Calculated properties

compound; method; energy from the start [eV]
Si: the Si(001) surface with 1 Al and 2 O added, structure 3c1be5; PBEsol; 0.16